| formula | symmetry | system | theory | remark | result |
|---|---|---|---|---|---|
| Au3Ag | I4/mmm, no. 139 | - | EAM (force field) | - | average volume per atom 16.8 Å3/atom |
| VPt3SSe7 | Pm | neutral Se-on-Pt antisite (site 3 of 3), 24-atom cell | r2SCAN meta-GGA | - | average DOS within approximately ±0.4 eV of the Fermi level 0.341 states/eV per atom; spin polarization near the Fermi level 41.17 %; total magnetic moment per cell 3.13 μB; largest atomic spin magnetic moment 1.675 μB |
| PbClBr(010) surface | Pnma, no. 62 | 9.1 Å thick | HISS | - | ionization potential (IP) 7.90 eV |
| β-Ti3Au | - | palladium dopant on a gold site, substitution level 1/16 | r2SCAN meta-GGA | - | lattice parameter a 5.080 angstrom; average of the 12 shortest interatomic distances from the doping site 2.823 angstrom; atomic volume change ΔΩ/Ω0 -0.144 % |
| Ta3Mn(110) surface | P4/mmm, no. 123 | 8.8 Å thick | HSE06 hybrid DFT | - | calculated bandgap 0.00 eV |
| V2IrC(11-20) surface | P63/mmc, no. 194 | 7.1 Å thick | r²SCAN+SOC | - | average DOS within approximately ±0.2 eV of the Fermi level 0.739 states/eV per atom |
| cubic zinc monosulfide | - | tellurium dopant on a zinc site, substitution level 1/16 | DFT-LDA | doubtful: it includes the strain energy of another functional's geometry | energy of substitution 3.84 eV |
| K2TeBr4I2(001) surface | C2/m, no. 12 | 19.3 Å thick | HISS | - | calculated bandgap 2.85 eV |
| Au2GaTe3(010) surface | Cc, no. 9 | 13.1 Å thick | DFT (PBEsol) | - | average DOS within approximately ±0.2 eV of the Fermi level 0.495 states/eV per atom |
| PbCd3Se3Te | Pmm2, no. 25 | neutral cadmium-site vacancy (next to 2 Se and 2 Te), 32-site supercell | HSE06 hybrid DFT | - | calculated widest band gap in the vicinity of the Fermi level 1.370 eV; calculated occupied-unoccupied gap 1.370 eV |
| LaZnGa3 | I-4m2, no. 119 | - | r2SCAN meta-GGA | - | average DOS within approximately ±0.4 eV of the Fermi level 0.262 states/eV per atom |
| Ba2PtCuZn6 | R-3m, no. 166 | lithium dopant on a zinc site, substitution level 1/18 | r2SCAN meta-GGA | - | average DOS within approximately ±0.4 eV of the Fermi level 0.485 states/eV per atom |